* UIBrF [R3m, No. 160]: r2SCAN+rVV10 electrons per atom (filled shells, Br 4p) 5.3, band centre from the valence band top (filled shells, Br 4p) -4.25 eV, electrons per atom (filled shells, F 2p) 5.4, band centre from the valence band top (filled shells, F 2p) -7.45 eV
* NaSnO(AsO4) [C2/c, No. 15]: r²SCAN energy above hull 0.0 meV/atom, cohesive energy 4.43 eV/atom, density 4.83 g/cm³, formation energy with spin-orbit coupling -1.746 eV/atom